{"compound": "orthorhombic palladium monosilicide", "system": "(011) facet", "method": "DFT-r2SCAN", "r2SCAN molecular adsorption energy of H₂S [eV]": -0.29}
{"compound": "rhombohedral Ga₂Fe₂SmLa₃O₁₂", "space_group": "R32", "method": "DFT-r2SCAN", "remark": "4f moments left out", "largest local moment [μB]": 3.83, "magnetization [T]": 0.00, "energy of the lowest non-ferromagnetic order relative to the ferromagnetic state [meV per magnetic atom]": -177}
{"compound": "trigonal KGe₂TaO₇", "space_group": "P3̄1c", "method": "DFT-HSE06", "calculated direct band gap [eV]": 5.94}
{"compound": "trigonal Cu₈MgSc₃", "space_group": "P3m1", "system": "(202̄1) facet", "method": "DFT-r2SCAN", "γ_surf [J m-2]": 1.58}
{"compound": "monoclinic AgLi₂KP₂O₇", "space_group": "C2/c", "method": "r2SCAN+rVV10", "volume [Å^3/atom]": 12.9}
{"compound": "hexagonal SnRhTm", "space_group": "P6̄2m", "method": "DFT-r2SCAN", "remark": "4f moments left out", "net magnetization [μB/atom]": 0.00}
{"compound": "orthorhombic GaCo₃Ta₃SiAs", "space_group": "C222", "system": "(311) facet, no spin", "method": "DFT-r2SCAN", "remark": "may be polar", "γ_surf [J m-2]": 2.51}
{"compound": "Ag2CuPSe4", "space_group": "P1", "system": "no spin", "method": "HSE06+D3", "E_f [eV atom⁻¹]": -0.17}
{"compound": "LaGdAl2O6", "space_group": "R32", "method": "DFT-HSE06", "calculated direct band gap [eV]": 5.89}
{"compound": "tetragonal Nd₄TeSe₅", "space_group": "I4̄", "method": "r2SCAN+rVV10", "remark": "4f moments left out", "net magnetization [μB/atom]": 0.00}
{"compound": "rhombohedral BiAs (bismuth arsenide)", "space_group": "R3", "system": "no spin", "method": "r2SCAN+rVV10", "volume [Å^3/atom]": 30.0}
{"compound": "orthorhombic Ag₃SbS₃ (silver orthothioantimonite)", "space_group": "P2₁2₁2₁", "measured": "Ag3SbS3 (pyrargite, R3c): optical gap 1.93 eV (single crystal, 300 K, absorption edge)", "method": "DFT-HSE06", "calculated bandgap [eV]": 2.13}
{"compound": "monoclinic GaBe₂Hg₂CuTe₆", "space_group": "C2", "method": "r2SCAN+rVV10", "density ρ [g/cm3]": 6.64, "energy relative to competing phases [meV per atom]": 18, "energy of cohesion [eV atom⁻¹]": 2.92}
{"compound": "Ca3SiO5", "space_group": "P63mc", "measured": "Ca3SiO5 (phase not stated): Young's modulus 135 GPa", "method": "DFT-r2SCAN", "shear modulus of elasticity [GPa]": 56, "Young's modulus E [GPa]": 142}
{"compound": "tetragonal Sc₂CsAs₂", "space_group": "I4/mmm", "system": "face: (0 0 1)", "method": "a learned potential, on slabs that it relaxed and DFT didn't", "weighted surface energy ⟨γ⟩ from the Wulff construction (slabs optimised with an ML potential, not with DFT) [J m-2]": 0.53, "Wulff area fraction of the main facet family from slabs relaxed with a machine-learning potential but not with DFT [%]": 42, "equilibrium morphology flatness from MLFF-optimised slabs without DFT re-optimisation": 2.83, "elongation of the equilibrium crystal shape from slabs relaxed with a machine-learned potential rather than DFT": 1, "Wulff shape sphericity (MLIP-relaxed slabs, no DFT relaxation)": 0.78, "area fraction of {001} facets in the Wulff shape (MLIP-relaxed slabs, no DFT relaxation) [%]": 40}
{"compound": "trigonal CsAlW₂O₈ (cesium aluminum tungstate)", "space_group": "P3̄m1", "method": "DFT-HSE06", "calculated direct band gap [eV]": 6.31}
{"compound": "cubic SrBa₂B₂N₄", "space_group": "Fd3̄m", "method": "DFT-HSE06", "calculated bandgap [eV]": 3.06}
{"compound": "trigonal Zr₃O", "space_group": "P321", "method": "DFT-r2SCAN", "incompressibility [GPa]": 138}
{"compound": "rhombohedral AcTlS₂", "space_group": "R3̄m", "system": "(0001) facet", "method": "r2SCAN+rVV10", "γ_surf [J m-2]": 0.27}
{"compound": "rhombohedral Ni₁₇Y₂", "space_group": "R3̄m", "measured": "Ni17Y2 (P63/mmc): density 8.126 g/cm³ (from lattice constants)", "method": "DFT-r2SCAN", "density ρ [g/cm3]": 8.39, "energy relative to competing phases [meV per atom]": 15, "energy of cohesion [eV atom⁻¹]": 4.75, "electronic density of states at the Fermi level N(EF) [per eV per atom]": 1.02}
{"compound": "cubic AlIn₇Sb₈", "space_group": "F4̄3m", "method": "r2SCAN+rVV10", "shear modulus of elasticity [GPa]": 23, "Young's modulus E [GPa]": 60}
{"compound": "ScV2O4", "space_group": "Fd-3m", "method": "a learned potential, on slabs that it relaxed and DFT didn't", "weighted surface energy ⟨γ⟩ from the Wulff construction (slabs optimised with an ML potential, not with DFT) [J m-2]": 1.29, "Wulff area fraction of the main facet family from slabs relaxed with a machine-learning potential but not with DFT [%]": 92, "equilibrium morphology flatness from MLFF-optimised slabs without DFT re-optimisation": 1, "elongation of the equilibrium crystal shape from slabs relaxed with a machine-learned potential rather than DFT": 1, "Wulff shape sphericity (MLIP-relaxed slabs, no DFT relaxation)": 0.84}
{"compound": "PbBe3O4", "space_group": "P-62c", "system": "(0001) surface", "method": "DFT-r2SCAN", "γ_surf [J m-2]": 0.67}
{"compound": "hexagonal ZrHf₃C₃N", "space_group": "P6₃mc", "method": "DFT-r2SCAN", "volume [Å^3/atom]": 12.4}